Computed values

| crystal | system | functional | remark | result |
|---|---|---|---|---|
| Cl-substituted m-ZrO2(-111), initially bare, with 1.5 O per nm² removed and 2 Cl added for each | in-plane supercell area: 1.33 nm2 | r2SCAN+rVV10 | - | q_Zr from Bader analysis before modification, averaged over surface Zr that will bond to 1 added Cl 2.65 e; final-state mean Bader charge of surface zirconium bonded to 1 added Cl 2.64 e; avg. Zr-O back bond length, surface before modification, intact bonds, surface Zr with 1 added Cl 2.168 Å; mean interatomic distance along intact Zr–O back bonds in the modified surface, for surface Zr binding 1 added Cl 2.158 Å |
| clean Cu(100) surface after uptake of 15.8 N atoms/nm² | in-plane supercell area: 1.01 nm2 | r2SCAN+rVV10 | a rebuilt layer, which a real surface needn't reach | q_Cu from Bader analysis before modification, averaged over surface Cu that will bond to 2 added N 0.00 e; final-state mean Bader charge of surface copper bonded to 2 added N 0.55 e; dbb(Cu–Cu), mean over intact back bonds, before modification, surface Cu bonded to 2 added N 2.515 Å; ⟨d(Cu–Cu)⟩ of the intact back bonds after modification for surface Cu bonded to 2 of the added N atoms 2.609 Å |